DFT results

At the PBE0-D3(BJ) on r²SCAN+rVV10 geometries level, one Cl2 molecule in amorphous SiO2 of low density (remark: not checked against measurements; the glass is a bond-switching model) shows an insertion energy at the most favorable site (from the gas phase, negative when bound, median across 5 cells) of -0.50 eV. At the PBE0-D3(BJ) on r²SCAN+rVV10 geometries level, one Kr atom in PSG with a 1:8 P:Si atomic ratio (modeled as Si32P4O74) (remark: not checked against measurements; the glass is a bond-switching model) shows an insertion energy at the most favorable site (from the gas phase, negative when bound, median across 5 cells) of -0.22 eV. According to PBE0-D3(BJ) on r²SCAN+rVV10 geometries, one Cl2 molecule in hydrogenated amorphous silicon carbonitride (a-SiCN:H, 39 at.% H, Si36N22C28H54 cell) (remark: not checked against measurements; the glass is a bond-switching model; for the intact gas, which may also react with the glass; in some cells the gas is partly an ion, which semilocal DFT favours) has an insertion energy at the most favorable site (from the gas phase, negative when bound, median across 5 cells) of -0.35 eV. According to r²SCAN+rVV10, one Kr atom in Si4O5N2 (amorphous) (remark: not checked against measurements; a learned potential made the glass) has an insertion energy at the most favorable site (from the gas phase, negative when bound, median across 5 cells) of 0.03 eV and a solution energy E_sol including ZPE at the lowest-energy site (vs. the free gas, negative = bound, median of 5 cells) of 0.04 eV. At the r²SCAN+rVV10 level, one Xe atom in porous organosilicate glass (SiCOH) with two methyl groups to three Si (modelled as Si27C18O45H54) (remark: not checked against measurements; the glass is a bond-switching model) shows an insertion energy at the most favorable site (from the gas phase, negative when bound, median across 5 cells) of -0.26 eV and a solution energy E_sol including ZPE at the lowest-energy site (vs. the free gas, negative = bound, median of 5 cells) of -0.26 eV. According to rev-vdW-DF2 on r²SCAN+rVV10 geometries, one NH3 molecule in fluorosilicate glass (SiOF) with 7% F (modelled as Si36F8O68) (remark: not checked against measurements; the glass is a bond-switching model) has an insertion energy at the most favorable site (from the gas phase, negative when bound, median across 5 cells) of -0.53 eV. According to rev-vdW-DF2 on r²SCAN+rVV10 geometries, one Kr atom in B/P co-doped amorphous silica (3 B and 2 P per 14 Si, Si28B6P4O75 supercell) (remark: not checked against measurements; the glass is a bond-switching model) has an insertion energy at the most favorable site (from the gas phase, negative when bound, median across 5 cells) of -0.16 eV. At the r²SCAN on r²SCAN+rVV10 geometries level, one CH4 molecule in Si42C10O64 model of amorphous silicon oxycarbide containing 9 at.% carbon and no hydrogen (remark: not checked against measurements; the glass is a bond-switching model) shows an insertion energy at the most favorable site (from the gas phase, negative when bound, median across 5 cells) of -0.10 eV.